Computed values

cobalt distannide (CoSn2) (I4/mcm, #140) by MS-PBEl => D(E) averaged from about 0.4 eV below to about 0.4 eV above EF 0.500 states/eV per atom
ordered Sr0.5Ca0.5GeO3 (P4/mmm, #123), (1,1) superlattice by HSE06 => theoretical band-gap energy 2.44 eV
MoRuSi (P-6m2, #187) by WC => D(E) averaged from about 0.4 eV below to about 0.4 eV above EF 0.479 states/eV per atom
CoAlGe (P4/nmm) by WC => net magnetization 0.11 μ_B/atom
La2PdPtGa2N2 (P2_1/m, #11), (2,2) superlattice by BEEF-vdW => D(E) averaged from about 0.4 eV below to about 0.4 eV above EF 0.357 states/eV per atom
InSb2Te4, sheet, two layers, parallel, Te over Sb by r²SCAN+D3(BJ) => adhesion energy between the two layers 0.362 J/m^2
BaAg2SbAs (I4mm, #107), (1,1) superlattice by r2SCAN => crystallographic density Dx 7.124 g/cm^3, ⟨dNN⟩ 2.926 angstrom, length of lattice vector a 4.700 angstrom, lattice parameter c 11.60 angstrom, mean Sb–neighbor distance (5 nearest neighbors) 2.823 angstrom, mean As–neighbor distance (5 nearest neighbors) 2.760 angstrom
galena (PbS) (Fm-3m) by r2SCAN => E_form -0.68 eV/atom; vs measured: formation enthalpy -100.4 kJ/mol, or -0.5203 eV/atom (298 K)
ErPS4 (I4_1/amd, #141) by r²SCAN0 => net magnetization 0.50 μ_B/atom
Ag2B (P63/mmc) by AM05 => theoretical band-gap energy 0.00 eV
Mn2CoNiSi2 (Pmc21), 1 + 1 superlattice by optB88-vdW => net magnetization 0.91 μ_B/atom
Pd3Ag2Sb (Cmmm, #65) by r²SCAN+SOC => D(E) averaged from about 0.4 eV below to about 0.4 eV above EF 0.387 states/eV per atom
Pb2SeS (P4/mmm), 1 + 1 superlattice by LDA => cell volume per atom 26.2 A^3/atom
MgTaPtAu (P4/mmm, #123), (2,2) superlattice by r2SCAN => theoretical band-gap energy 0.00 eV
Sc3Zr (P21/m) by r2SCAN => mean Zr–neighbor distance (12 nearest neighbors) 3.238 angstrom
Hf2AgN (P63/mmc) by r2SCAN => D(E) averaged from about 0.4 eV below to about 0.4 eV above EF 0.436 states/eV per atom